Relaxed structures from a DFT study of Li on Al's site next to S on N's site in AlN (P63mc)

They can include metastable forms, forms that only their symmetry keeps from distorting, and reference structures, such as a clean host or a free molecule. Many lattices were held, and may come from another functional. Learned potentials proposed many of the starting structures, and made any amorphous part.

A supercell with the defect (79 Al, 1 Li, 79 N and 1 S atoms, charge +2, net moment 3 μB), relaxed in HSE06:
160
Lattice="-12.4285 0 0 6.2142 -5.3817 9.9579 -1.5536 13.4542 0" pbc="T T T"
Al -12.429 1.814 0.018
Al -9.289 1.83 0.007
Al -6.215 1.796 0
Al -3.137 1.836 0.01
Al -7.761 4.495 0.011
Al -1.555 4.482 0.001
Al -12.412 7.129 0.005
Al -3.125 7.129 0.005
Al -9.317 7.172 0.009
Al -6.218 7.176 0.01
Al -1.554 9.645 0.042
Al -10.864 9.859 0.014
Al -4.672 9.861 0.014
Al -9.283 12.564 0.011
Al -6.252 12.567 0.011
Al -12.241 12.67 0.043
Al -3.295 12.672 0.044
N -10.87 -0.893 1.89
N -7.765 -0.896 1.905
N -4.661 -0.896 1.903
N -1.558 -0.89 1.891
N -9.318 1.789 1.9
N -6.213 1.786 1.897
N -3.109 1.795 1.903
N 0 1.794 1.906
N -10.88 4.478 1.895
N -7.766 4.487 1.93
N -4.656 4.48 1.896
N -1.554 4.481 1.9
N -9.32 7.176 1.927
N -6.214 7.177 1.928
N -3.103 7.173 1.898
N -0.004 7.174 1.898
N -10.88 9.871 1.901
N -7.767 9.876 1.894
N -4.654 9.872 1.902
N -1.554 9.859 1.89
Al -10.877 0.909 2.502
Al -7.764 0.898 2.495
Al -4.66 0.897 2.496
Al -1.555 0.913 2.505
Al -9.335 3.579 2.474
Al -6.198 3.574 2.471
Al -3.104 3.588 2.495
Al -0.005 3.589 2.494
Al -10.888 6.266 2.471
Al -7.767 6.279 2.487
Al -4.647 6.267 2.473
Al -1.554 6.271 2.49
Al -9.32 8.988 2.471
Al -6.215 8.989 2.472
Al -3.116 8.962 2.5
Al 0.009 8.962 2.499
Al -10.865 11.66 2.502
Al -7.766 11.666 2.499
Al -4.669 11.66 2.503
Al -1.554 11.661 2.478
N -9.325 -1.785 4.39
N -6.213 -1.788 4.395
N -3.102 -1.787 4.391
N -0.002 -1.795 4.371
N -7.768 0.9 4.392
N -4.654 0.894 4.392
N -1.553 0.898 4.393
N 1.547 0.894 4.391
N -9.341 3.574 4.373
N -6.195 3.573 4.373
N -3.104 3.585 4.395
N -0.003 3.586 4.394
N -4.642 6.268 4.372
N -1.553 6.274 4.386
N 1.535 6.268 4.371
N -9.324 8.996 4.37
N -6.211 8.995 4.372
N -3.107 8.97 4.39
N 0 8.971 4.39
N -7.768 6.279 4.465
Al -7.767 4.428 4.858
Al -9.369 7.206 4.859
Al -6.167 7.205 4.861
Al -7.769 -0.893 4.98
Al -4.656 -0.895 4.982
Al -1.549 -0.893 4.982
Al 1.546 -0.897 4.979
Al -9.328 1.778 4.976
Al -6.206 1.778 4.975
Al -3.105 1.791 4.984
Al -0.003 1.793 4.984
Al -4.651 4.477 4.974
Al -1.554 4.482 4.98
Al 1.544 4.478 4.974
Al -3.095 7.176 4.971
Al -0.012 7.177 4.97
Al -7.767 9.88 4.974
Al -4.65 9.881 4.976
Al -1.554 9.871 4.979
Al 1.544 9.882 4.974
Li -7.77 6.277 6.658
N -7.768 4.23 6.786
N -6 7.302 6.787
N 2.892 7.304 6.785
N -6.214 -3.584 6.88
N -3.091 -3.568 6.875
N 0 -3.583 6.877
N 3.093 -3.567 6.871
N -7.769 -0.899 6.878
N -4.654 -0.903 6.882
N -1.546 -0.89 6.88
N 1.542 -0.899 6.876
N -6.203 1.768 6.876
N -3.103 1.79 6.886
N -0.002 1.795 6.884
N 3.096 1.769 6.877
N -4.657 4.482 6.884
N -1.554 4.484 6.883
N 1.551 4.483 6.884
N -3.092 7.181 6.87
N -0.015 7.182 6.87
Al -6.214 -1.777 7.468
Al -3.092 -1.776 7.472
Al -0.004 -1.794 7.474
Al 3.097 -1.774 7.466
Al -7.768 0.888 7.467
Al -4.644 0.882 7.472
Al -1.55 0.897 7.477
Al 1.535 0.883 7.471
Al -6.152 3.533 7.489
Al 3.045 3.534 7.49
Al -3.094 3.575 7.474
Al -0.012 3.578 7.474
Al -4.59 6.251 7.49
Al -1.553 6.275 7.465
Al 1.484 6.252 7.49
Al -3.1 8.975 7.467
Al -0.006 8.978 7.466
Al -6.2 9.052 7.49
Al 3.093 9.053 7.49
S -7.768 6.279 8.958
N -1.551 -4.486 9.367
N 1.553 -4.482 9.367
N -4.637 -4.433 9.374
N 4.637 -4.432 9.374
N -6.214 -1.79 9.366
N -3.093 -1.777 9.373
N -0.006 -1.795 9.377
N 3.099 -1.775 9.363
N -4.645 0.884 9.374
N -1.551 0.901 9.384
N 1.536 0.888 9.373
N 4.661 0.893 9.368
N -6.185 3.542 9.373
N 3.077 3.542 9.373
N -3.106 3.583 9.376
N -0.001 3.586 9.376
N -4.612 6.275 9.374
N -1.553 6.275 9.361
N 1.505 6.277 9.373
Al -4.657 -0.905 9.955
Al 1.545 -0.9 9.957
Al -1.553 4.486 9.955

A supercell with the defect (79 Al, 1 Li, 79 N and 1 S atoms, charge +2, net moment 1 μB), relaxed in HSE06:
160
Lattice="-12.4285 0 0 6.2142 -5.3817 9.9579 -1.5536 13.4542 0" pbc="T T T"
Al -12.429 1.814 0.018
Al -9.289 1.829 0.007
Al -6.215 1.796 -0.001
Al -3.138 1.836 0.01
Al -7.761 4.495 0.011
Al -1.555 4.481 0.001
Al -12.412 7.129 0.005
Al -3.124 7.129 0.005
Al -9.317 7.172 0.009
Al -6.218 7.176 0.01
Al -1.553 9.646 0.041
Al -10.864 9.859 0.013
Al -4.672 9.861 0.014
Al -9.284 12.564 0.011
Al -6.252 12.567 0.011
Al -12.242 12.669 0.042
Al -3.295 12.672 0.044
N -10.871 -0.893 1.889
N -7.766 -0.896 1.904
N -4.661 -0.896 1.903
N -1.559 -0.89 1.89
N -9.319 1.789 1.9
N -6.213 1.786 1.897
N -3.109 1.796 1.903
N -0.001 1.794 1.906
N -10.879 4.478 1.895
N -7.766 4.487 1.93
N -4.656 4.48 1.896
N -1.554 4.481 1.899
N -9.32 7.176 1.927
N -6.215 7.177 1.928
N -3.103 7.173 1.898
N -0.003 7.173 1.898
N -10.88 9.871 1.901
N -7.767 9.876 1.894
N -4.654 9.872 1.902
N -1.554 9.859 1.889
Al -10.877 0.909 2.502
Al -7.764 0.898 2.495
Al -4.66 0.897 2.495
Al -1.555 0.913 2.505
Al -9.335 3.579 2.475
Al -6.198 3.574 2.471
Al -3.104 3.588 2.495
Al -0.005 3.589 2.494
Al -10.889 6.266 2.471
Al -7.767 6.28 2.487
Al -4.647 6.267 2.473
Al -1.554 6.271 2.49
Al -9.32 8.988 2.471
Al -6.215 8.989 2.473
Al -3.116 8.962 2.499
Al 0.009 8.963 2.499
Al -10.866 11.66 2.501
Al -7.767 11.666 2.499
Al -4.669 11.66 2.503
Al -1.555 11.661 2.478
N -9.326 -1.785 4.389
N -6.213 -1.788 4.395
N -3.102 -1.787 4.391
N -0.002 -1.795 4.371
N -7.768 0.9 4.392
N -4.654 0.893 4.392
N -1.553 0.897 4.393
N 1.547 0.894 4.39
N -9.34 3.574 4.374
N -6.194 3.573 4.373
N -3.104 3.585 4.395
N -0.002 3.586 4.394
N -4.642 6.268 4.372
N -1.554 6.274 4.386
N 1.534 6.269 4.371
N -9.324 8.996 4.37
N -6.211 8.995 4.372
N -3.107 8.969 4.39
N -0.001 8.971 4.389
N -7.769 6.28 4.466
Al -7.766 4.428 4.859
Al -9.37 7.206 4.859
Al -6.167 7.204 4.862
Al -7.769 -0.894 4.98
Al -4.656 -0.895 4.982
Al -1.549 -0.893 4.982
Al 1.545 -0.897 4.979
Al -9.328 1.778 4.976
Al -6.206 1.777 4.975
Al -3.105 1.791 4.984
Al -0.003 1.793 4.984
Al -4.651 4.477 4.974
Al -1.553 4.482 4.979
Al 1.544 4.479 4.974
Al -3.095 7.176 4.97
Al -0.013 7.177 4.97
Al -7.768 9.879 4.974
Al -4.65 9.881 4.976
Al -1.554 9.871 4.979
Al 1.543 9.882 4.974
Li -7.777 6.28 6.657
N -7.766 4.231 6.787
N -6.001 7.301 6.788
N 2.891 7.305 6.786
N -6.214 -3.585 6.88
N -3.091 -3.568 6.875
N -0.001 -3.583 6.877
N 3.092 -3.567 6.871
N -7.77 -0.899 6.878
N -4.654 -0.904 6.882
N -1.546 -0.89 6.88
N 1.542 -0.898 6.876
N -6.202 1.768 6.876
N -3.103 1.79 6.885
N -0.002 1.795 6.884
N 3.096 1.769 6.877
N -4.656 4.481 6.883
N -1.553 4.484 6.883
N 1.551 4.484 6.884
N -3.092 7.18 6.869
N -0.015 7.182 6.87
Al -6.214 -1.778 7.468
Al -3.092 -1.776 7.472
Al -0.004 -1.794 7.474
Al 3.097 -1.774 7.465
Al -7.768 0.888 7.467
Al -4.644 0.881 7.472
Al -1.55 0.897 7.477
Al 1.535 0.883 7.471
Al -6.151 3.532 7.489
Al 3.045 3.534 7.49
Al -3.094 3.575 7.474
Al -0.012 3.578 7.474
Al -4.59 6.25 7.489
Al -1.553 6.275 7.465
Al 1.483 6.253 7.49
Al -3.1 8.975 7.466
Al -0.006 8.978 7.466
Al -6.201 9.051 7.49
Al 3.092 9.053 7.49
S -7.77 6.28 8.955
N -1.551 -4.486 9.367
N 1.552 -4.482 9.367
N -4.638 -4.433 9.374
N 4.636 -4.431 9.374
N -6.214 -1.79 9.366
N -3.093 -1.778 9.373
N -0.006 -1.795 9.377
N 3.098 -1.775 9.363
N -4.645 0.884 9.374
N -1.551 0.901 9.384
N 1.536 0.888 9.373
N 4.661 0.893 9.368
N -6.185 3.542 9.372
N 3.077 3.542 9.373
N -3.106 3.583 9.376
N -0.001 3.586 9.376
N -4.612 6.275 9.373
N -1.553 6.275 9.361
N 1.505 6.277 9.374
Al -4.657 -0.905 9.955
Al 1.545 -0.899 9.957
Al -1.553 4.486 9.955
